Computed values

Task: estimate the HSE06 hybrid DFT result for CsHg2AlSe4 [P3121, No. 152].
Answer: calculated band gap 2.25 eV

Q: What does r2SCAN meta-GGA give for Ti4TaN3 [Cmcm, No. 63]?
A: The calculated band gap is 0.00 eV.

Q: What does r²SCAN+rVV10 give for Sc2SnTe [P63/mmc, No. 194]?
A: The calculated band gap is 0.00 eV.

Task: estimate the HSE06 hybrid DFT result for InGe3As3Se [F222].
Answer: calculated band gap 0.91 eV

Q: What does HSE06 hybrid DFT give for K3InSn [Cmc21, No. 36]?
A: The calculated band gap is 0.00 eV.

Q: What does GW (G0W0@r²SCAN) give for ZnAl2GeAs4 [I-42m, No. 121] (start: r²SCAN)?
A: The calculated band gap is 1.76 eV.

Q: What does HSE06 hybrid DFT give for Bi2O3 (bismuth trioxide) [Pccn, No. 56]?
A: The calculated band gap is 3.19 eV.
Experimentally, Bi2O3 (tetragonal) has a band gap of 2.78 eV.

Task: estimate the HSE06 hybrid DFT result for InPCl8 [I-4, No. 82].
Answer: calculated band gap 4.58 eV